Simulation summary

* MgZnO2 (space group P3m1): PBE reciprocal of the direction-averaged inverse hole effective mass 0.985 m0
* W3MoO12 (space group P4), -1.2% biaxial strain in the (100) plane: AM05 (remark: doubtful) reciprocal of the direction-averaged inverse hole effective mass 1.723 m0
* Sc2Ge2O5 (space group P-3m1): rev-vdW-DF2 (remark: doubtful) reciprocal of the direction-averaged inverse hole effective mass 1.857 m0
* ordered ZnSn0.5Ge0.5O3 (space group R3), ε_biax = +1.6% in the (0001) plane, all other strains zero: vdW-DF-cx (remark: doubtful) reciprocal of the direction-averaged inverse hole effective mass 2.908 m0
* FePdAs2Se2 (space group P2_1): PBEsol (remark: doubtful: the gap is so narrow that the bands may be inverted) reciprocal of the direction-averaged inverse hole effective mass 0.901 m0
* Zn8S7Se (space group P3m1), at 20 GPa: LDA reciprocal of the direction-averaged inverse hole effective mass 0.413 m0
* AlB3N4 (space group Imm2): PBE+D4 (remark: doubtful) reciprocal of the direction-averaged inverse hole effective mass 1.136 m0
* NbReS4, free-standing 2D crystal, strained +2.4% along both in-plane axes: PBE reciprocal of the direction-averaged inverse hole effective mass 1.447 m0, strain energy per atom 15.64 meV/atom, average in-plane stress (tensile positive) 3.471 N/m
* ordered Cd0.2Zn0.8S (space group R3m): PBE reciprocal of the direction-averaged inverse hole effective mass 0.529 m0
* CaSnCl4 (space group P4/nmm), at 4 GPa: LDA reciprocal of the direction-averaged inverse hole effective mass 1.114 m0
* GaB2N3 (space group R32): rVV10 (remark: doubtful) reciprocal of the direction-averaged inverse hole effective mass 0.886 m0
* CuAgAl2Se4 (space group I-4), ε_biax = +2% in the (001) plane, all other strains zero: PBEsol reciprocal of the direction-averaged inverse hole effective mass 0.321 m0, strain energy per atom 7.643 meV/atom, mean in-plane stress σ_∥ (positive = tensile) 2.632 GPa
* tetragonal Ruddlesden-Popper Sr3Hf2O7, ε_biax = +1.6% in the (001) plane, all other strains zero: r2SCAN reciprocal of the direction-averaged inverse hole effective mass 1.478 m0, strain energy per atom 8.255 meV/atom, mean in-plane stress σ_∥ (positive = tensile) 5.383 GPa
* YScIn2N4 (space group Pmm2), [100] axis strained uniaxially by -0.8%: optB88-vdW (remark: doubtful) reciprocal of the direction-averaged inverse hole effective mass 0.688 m0
* Sb2O3 (space group Fd-3m), -0.5% biaxial strain in the (001) plane: r²SCAN+D4 (remark: doubtful) reciprocal of the direction-averaged inverse hole effective mass 1.951 m0
* lead zirconate (space group Amm2), under biaxial strain of -1% in the (001) plane: PBE reciprocal of the direction-averaged inverse hole effective mass 0.611 m0, strain energy per atom 2.562 meV/atom, mean in-plane stress σ_∥ (positive = tensile) -2.553 GPa